## Pb6SSe5 [P2/m]
SevenNet-0 (machine-learned potential) results
bulk elastic modulus: 43 GPa

## tetragonal ordered Zn0.5Cd0.5O [P4/mmm, No. 123]
PBE results
bulk elastic modulus: 141 GPa

## orthorhombic Co4Pd [Immm, No. 71]
MACE-MPA-0 (machine-learned potential) results
bulk elastic modulus: 182 GPa

## orthorhombic NiIr3Ge2Si2 [Fmm2, No. 42]
SevenNet-0 (machine-learned potential) results
bulk elastic modulus: 186 GPa

## hexagonal HfMoFe4 [P6_3mc, No. 186]
PET-OMat-S (machine-learned potential) results
bulk elastic modulus: 135 GPa

## Si3Ge5 [P-43m]
PBE results
bulk elastic modulus: 71 GPa

## orthorhombic NaLiH4O2Cl2 [Cmcm, No. 63]
PBE results
bulk elastic modulus: 21 GPa

## Mg3ZnO4 [P-43m]
LDA results
bulk elastic modulus: 138 GPa

## rhombohedral Cd2Zn5STe6 [R3m, No. 160]
PET-OMat-S (machine-learned potential) results
bulk elastic modulus: 40 GPa

## orthorhombic TiWO5 [Pmn2_1, No. 31]
PET-OMat-S (machine-learned potential) results
bulk elastic modulus: 158 GPa

## monoclinic HfZrSn2S4Se4 [C2/m, No. 12]
PBE+D3(BJ) results
bulk elastic modulus: 36 GPa

## trigonal TaNbCN [P3m1, No. 156]
MACE-MPA-0 (machine-learned potential) results
bulk elastic modulus: 288 GPa

## Si8GeC7 [Pm]
PET-MAD-S 1.6 (machine-learned potential) results
bulk elastic modulus: 167 GPa

## tetragonal GaAlTeO6 [P-42_1m, No. 113]
PBE results
bulk elastic modulus: 188 GPa

## monoclinic Ta3Nb3C4N2 [C2, No. 5]
PET-OMat-S (machine-learned potential) results
bulk elastic modulus: 275 GPa

## monoclinic WCoMo2 [C2/m, No. 12]
EAM (force field) results
bulk elastic modulus: 216 GPa